{"compound": "rhombohedral CdZrO₃", "space_group": "R3c, No. 161", "method": "r²SCAN+rVV10", "formation energy from the elements [eV/atom]": -2.8}
{"compound": "CaAl2Si2", "space_group": "P-3m1", "method": "r2SCAN meta-GGA", "formation energy from the elements [eV/atom]": -0.4}
{"compound": "orthorhombic NaHoTi₂O₆", "space_group": "Pmc2₁, No. 26", "method": "r2SCAN meta-GGA", "formation energy from the elements [eV/atom]": -3.4}
{"compound": "rhombohedral double perovskite Ba₂BiTaO₆", "method": "r²SCAN+rVV10", "formation energy from the elements [eV/atom]": -2.8}
{"compound": "Heusler Pd₂HfGa", "method": "r²SCAN+rVV10", "formation energy from the elements [eV/atom]": -0.8}
{"compound": "orthorhombic NaNb₂O₄Br₃", "space_group": "Cmm2, No. 35", "method": "r2SCAN meta-GGA", "formation energy from the elements [eV/atom]": -2.2}
{"compound": "orthorhombic Pb₄Bi₂O₇", "space_group": "Fmm2, No. 42", "method": "r²SCAN+rVV10", "formation energy from the elements [eV/atom]": -1.2}
{"compound": "Zn3AsCl3", "space_group": "P-3m1", "method": "r²SCAN+rVV10", "formation energy from the elements [eV/atom]": -0.9}
{"compound": "tetragonal SrS₂", "space_group": "I4/mcm, No. 140", "method": "r2SCAN meta-GGA", "formation energy from the elements [eV/atom]": -1.6}
{"compound": "CsKLiGaF6", "space_group": "P42/mmc", "method": "r2SCAN meta-GGA", "formation energy from the elements [eV/atom]": -3.1}
{"compound": "rhombohedral NaMo₆Se₂S₆", "space_group": "R3̄, No. 148", "method": "r2SCAN meta-GGA", "formation energy from the elements [eV/atom]": -0.8}
{"compound": "orthorhombic BaNbO₂N", "space_group": "Ima2, No. 46", "method": "HSE06 hybrid DFT", "formation energy from the elements [eV/atom]": -2.3}